First-principles data

[r²SCAN] TiWBC in Cmcm: calculated band gap = 0.00 eV
[r²SCAN] Y4Hf5N10 in C2/m, (001) surface: surface energy = 1.30 J/m2